First-principles data

Calculations on KRb2AgCr2O8 (P-3m1) with PBE+U (remark: doubtful: it includes the strain energy of another functional's geometry) yield an E_mix (ref. K3AgCr2O8 and Rb3AgCr2O8, both P-3m1) of 8.753 meV atom⁻¹.